First-principles data

The reaction PH3(g) → PH2* + H* (dissociative adsorption) at two neighbouring atoms of a step's edge (bare C and bare C) on otherwise hydrogen-covered (0001) face of 4H-SiC with bilayer steps (A = 2.62 nm² per surface cell) was studied in ωB97M-V//r²SCAN+rVV10 (remark: not checked against measurements), where its E_ads of the unreacted molecule (negative = bound) equals -1.80 eV and its reaction energy from separated reactants to product equals -3.93 eV.

Within LAK on r²SCAN geometries, an In atom (neighbours O at 2.14, 2.14, 2.15, 2.16 and 2.18 Å; nearest metal Zn at 2.93 Å; 4.56 Å from the defect) at an O vacancy (charge +1; the missing O was bonded to 2 In and 1 Zn; nearest metals In at 2.0 Å, In at 2.1 Å, Zn at 2.3 Å, Zn at 2.9 Å and Ga at 3.6 Å) in amorphous 2:1:2 indium-gallium-zinc oxide (remark: a learned potential made the glass; it may ionize in a larger cell; this form is never the stable one in HSE06) is found to have an integrated s spin density within the atom's PAW sphere of 0.003 electrons, a p-projected spin density integrated over the atomic PAW sphere of 0.000 electrons and a d-projected spin population within the atomic PAW sphere of 0.000 electrons.

the *Al(N(CH3)2)3 + *RhCl3 → *Al(N(CH3)2)3Cl + *RhCl2 step over the Al–Rh-terminated RhAl (110) facet was studied in optB88-vdW//rev-vdW-DF2 (remark: the same calculation in rev-vdW-DF2 missed its lab check; only an estimate, as no saddle converged), where its activation barrier from reactants adsorbed at infinite separation equals 0.42 eV.

polar orthorhombic (Pca21) ZrO2 with Ba on 6.25% of the cation sites and compensating vacancies on 3.12% of the O sites ((111) film at -2% biaxial strain, one quasi-random Zr30Ba2O62 cell, single domain, axis 1 the long one and 3 along the polarization as counted from fluorite) was studied in r²SCAN+rVV10, where its e33 (clamped-ion) equals 0.56 C m⁻², its e33 − e33^(0), with e33^(0) the clamped-ion term equals -3.44 C m⁻² and its C33 (clamped-ion) equals 409 GPa.

the gas-phase reaction SiI4 → SiI2 + I2 was studied in rev-vdW-DF2//PBE0-D3(BJ) (remark: not checked against measurements), where its enthalpy of reaction at 298 K equals 243.1 kJ/mol.

Within PBE0-D3(BJ)//ωB97X-D3(BJ), the gas-phase abstraction Rh(Me-amd)(CO)2 + H → Rh(CH3NC(CH2)NCH3)(CO)2 + H2 (Me-amd: N,N'-dimethylacetamidinate) (remark: the same calculation in ωB97M-V missed its lab check on transition metals' reaction enthalpies) is found to have a ΔH_rxn at 298 K of -27.6 kJ/mol.

Within transition-state theory on ωB97M-V//r²SCAN+rVV10, the reaction Si-H* + AsH3 → Si-AsH2* + H2 on Si(110), with one H on each top Si atom (1.25 nm² cell, gas at 10 Pa) (remark: not checked against measurements) is found to have a log10 of the first-order rate constant for desorption of the gaseous product in s⁻¹ at 250 °C of 12.0.

Within TASK, V_Ga close to the interface of amorphous Al2O3 deposited on amorphous InGaZnO4 (at a depth of 0.4 Å in amorphous InGaZnO4 from interface 1) (remark: one site in one model; one charge is only metastable; includes a wider rearrangement of the stack; the same calculation in HSE06 missed its lab check) is found to have a (+2/+1) charge transition level above the VBM of amorphous InGaZnO4 of -1.12 eV.

Within RPBE, the C54 TiSi2(001) / 4 atomic planes of bcc Ta(110) / C54 TiSi2(001) junction (lowest layer first, 2D unit cells matched 4:10:4, largest strain 1.2%, 4° then 4° between close-packed rows of neighboring crystals, shortest axis a, longest axis c) (remark: the same calculation in r2SCAN missed its lab check; an idealized interface) is found to have a work of adhesion per unit area between tantalum and the upper TiSi2 crystal of 3.67 J/m².

Within LAK + Landauer transport, the Al-rich anti-phase boundary on the (1 1 1) plane with translation vector 1/2[1 -1 1] in RuAl (CsCl structure) (remark: the same calculation in r2SCAN missed its lab check on pure metals' clean boundaries) is found to have an areal resistance of 1.48 fΩ m², a ⟨R⟩, average electron reflection probability of 67.2 % and an area-normalised Landauer conductance, G/A of 0.4556 ×10¹⁵ S/m².

one Ir atom adsorbed on 2% biaxially tensile-strained free-standing monolayer h-BN with a single B vacancy (at its adsorption site) was studied in r²SCAN+rVV10, where its Bader partial charge of iridium equals 0.91 e, its Hirshfeld spin moment of Ir equals 0.00 Bohr magnetons, its total magnetization equals 0 Bohr magnetons and its shortest Ir-N distance equals 1.90 Å.

Within transition-state theory with Eckart tunneling on CCSD(T)//ωB97X-D3(BJ), the gas-phase reaction ZrCl4 + HI → ZrCl3I + HCl (remark: the same calculation in ωB97M-V missed its lab check on rates; its basis overbinds saddles with such heavy atoms, so the barrier is probably too low) is found to have a log₁₀[k∞(100 °C)/(cm³ molec⁻¹ s⁻¹)] of -17.8, a log₁₀[k∞(200 °C)/(cm³ molec⁻¹ s⁻¹)] of -16.7, a log₁₀[k∞(300 °C)/(cm³ molec⁻¹ s⁻¹)] of -15.9 and a log₁₀[k∞(400 °C)/(cm³ molec⁻¹ s⁻¹)] of -15.4.

Within harmonic transition-state theory on r²SCAN+rVV10//rev-vdW-DF2, the surface reaction NbI(ads) → Nb(ads) + I(ads) on Si-terminated NbSi2(10-12) (remark: the same calculation in rev-vdW-DF2 missed its lab check on barriers; the surface itself rearranges) is found to have a log10 of the site-normalized backward rate constant in s⁻¹ at unit coverages, 300 °C of 9.2.

the hydroxylated (0001) face of hexagonal-phase La2O3 in a rearranged configuration with OH, after exchanging 7.5 OH per square nanometer for chlorine (surface area of 1.20 nm² per cell) was studied in HSE06//r²SCAN+rVV10 (remark: a rebuilt layer, which a real surface needn't reach), where its E_VBM − E_vac for the upper half of the slab equals -8.21 eV and its lowest unoccupied eigenvalue of the upper half of the slab, aligned to the vacuum level equals -3.31 eV.

Within RPBE ΔSCF on r²SCAN+rVV10 geometries, a C atom (in C8H10O2Ru; bonded to 2 H, C and Ru; one of 2 alike) of reacted tricarbonyl(2,3-dimethylbutadiene)ruthenium (split into C8H10O2Ru (on W) and CO (on W)) on bare W(110) (coverage 0.88 per nm²) (remark: not checked against measurements; other products may be lower; a charge-transfer final state, so the main line may lie higher) is found to have a core-level C 1s binding-energy shift (relative to C bonded to 2 H, C and Ru in gaseous Ru(dmbd)(CO)3, after adding the adsorbate-free surface's work function) of -1.30 eV.

Within ωB97M-V//ωB97X-D3(BJ), gaseous MoCpCl(CO) (name: carbonylchloro(cyclopentadienyl)molybdenum) is found to have a GS spin multiplicity of 3.

The initial uptake of dicarbonyl(methylcyclopentadienyl)(nitrosyl)molybdenum after the inhibitor bis(dimethylamino)dimethylsilane (100 Pa; a full layer wherever it stays) on bare Mo(110) against amorphous Si3N4 having 4.3 NH2 and 4.3 NH sites per nm² (under 10 Pa of precursor) was studied in transition-state theory on rev-vdW-DF2//r²SCAN+rVV10 (no better than guessing on published processes) (remark: this method missed its lab check on sticking probabilities; first steps on ideal surfaces, not a film's selectivity; one patch of a glass that a learned potential made; the slab has a lower form; this approach missed its lab check on selectivity; uptake on Mo(110) is rough), where its log10 of the uptake selectivity for Mo(110) over Si3N4 (ratio of rates) at 150 °C equals 8.1, its log10 of the uptake selectivity for Mo(110) over Si3N4 (ratio of rates) at 250 °C equals 6.5 and its log10 of the uptake selectivity for Mo(110) over Si3N4 (ratio of rates) at 350 °C equals 5.4.

the reaction Si(CH3)3(OC(CF3)(CHC(CF3)(O)))* → hfac* + Si(CH3)3* on Ru(0001) (hfac: hexafluoroacetylacetonate) was studied in rev-vdW-DF2, where its Si–O distance in the transition state, breaking bond equals 2.13 Å, its transition-state imaginary-mode wavenumber with immobile slab atoms, sign dropped equals 65 cm^-1, its q_ads(TS), net Bader charge equals -1.13 e and its zero-point energy correction to the forward activation energy equals -0.05 eV.

V_O defect in the interface region of a-Al2O3 on a-InGaZn4O7 (6.4 Å into the amorphous InGaZn4O7 from interface 1, total charge +1, reaction: H in the O vacancy → the vacancy + H on a nearby anion) was studied in DFT (r2SCAN) (remark: one path at one site in one model; the products have a lower arrangement; not checked against measurements), where its reverse reaction barrier equals 1.03 eV and its reaction energy (negative = exothermic) equals -0.07 eV.

Mo at the coincidence interface of Ru(0001) with two sheets of graphene (one solute atom per 0.82 nm², matched at 13:16 surface cells, rotated by 13.9°, graphene strained by -1% and -1%) was studied in r²SCAN+rVV10 (remark: the same calculation in r2SCAN missed its lab check; an idealized interface, with no sites tried inside the graphene), where its Rice-Wang ΔW_sep per solute, solute retained on the cleaved Ru surface (< 0 embrittling) equals 0.04 eV and its change in work of separation per area for cleavage that leaves the solute on ruthenium equals 0.01 J/m².

the aqueous cleavage of the Si-O bond of Si(CH2Cl)(OH)2-OSiH3 (a cluster model of a low-k film or a silane's monolayer) by HF with H3O⁺ (3 extra explicit H2O, [preassociated etchant] = 1 M, associative mechanism) was studied in ωB97M-V/SMD//B3LYP-D4 (remark: this method missed its lab check), where its Gibbs energy change ΔG for forming the prereaction complex from the separated reactants at 25 °C equals 21.3 kJ/mol, its Gibbs free energy of the first transition state (Si-F bond formation and 3 H transfers) relative to the separated reactants at 25 °C equals 68.3 kJ/mol, its Gibbs free energy of the first intermediate (adduct) relative to the separated reactants at 25 °C equals 22.6 kJ/mol, its ΔG(IM2) relative to isolated reactants (adduct, T = 25 °C) equals 42.2 kJ/mol, its Gibbs energy ΔG of transition state 3 (hydrogen transfer step) with respect to infinitely separated reactants at 25 °C equals 43.7 kJ/mol and its relative Gibbs energy of intermediate 3 (adduct, 25 °C, separated reactants = 0) equals 39.0 kJ/mol.

an isolated pair of neutral Zn and Lu atoms (lowest electronic state found, head-on collision, by centre-of-mass energy) was studied in scalar-relativistic LDA (remark: not checked against measurements), where its closest-approach distance at 1 eV equals 2.133 Å, its closest-approach distance at 3 eV equals 1.935 Å, its closest-approach distance at 10 eV equals 1.632 Å, its closest-approach distance at 30 eV equals 1.362 Å, its closest-approach distance at 100 eV equals 1.091 Å and its closest-approach distance at 300 eV equals 0.862 Å.

Within PBE0-D3(BJ), the gas-phase reaction IrCp(C2H4)(CO) → IrCp(C2H4) + CO is found to have an Ir-C bond length to the leaving ligand in the reactant of 1.817 Å, a sum of Wiberg-Mayer bond orders to the leaving ligand of 1.22, a relaxed stretching force constant of the bond being broken of 467 N/m, a QTAIM charge of the leaving ligand in the reactant of -0.21 e and a De (frozen fragment geometries) of 347 kJ/mol.

Within LAK ΔSCF on r²SCAN geometries, an N atom (bonded to 5 Ti at 1.89 to 2.33 Å and 1 Al at 2.28 Å; bonded to the added Al; 0.3 Å into the electrode from the electrode's outer plane) at Al on N's site (in the electrode's outer plane) in a stack of (010)-oriented monoclinic HfO2 between two (001)-oriented TiN electrodes with O added at an areal density of 7.5 nm⁻² (remark: atoms' shifts narrowly missed their lab check; one small model of the interface; includes a wider rearrangement of the stack; atoms move off their sites) is found to have a N 1s XPS peak position in binding energy (EF = 0, calibrated to one measured peak) of 397.06 eV and a N 1s binding energy shift with respect to the average peak position within the electrode without the defect of 0.06 eV.